formula  case  functional  remark  surface segregation energy from a substitutional site in bulk WSi$_{2}$ to the TiN fracture surface (negative if favorable) [eV]
Al_W substitutional defect at the coincidence-site interface of tetragonal-phase WSi$_{2}$(110) and N-terminated TiN(111)  solute coverage 1 atom per 0.71 nm², 4:9 coincidence cell, 0.2° rotation, TiN strained 1.2% and 0.4%  r2SCAN meta-GGA  not checked against measurements; an idealized interface, with no sites tried inside the TiN; the fracture surfaces are metastable  -5.92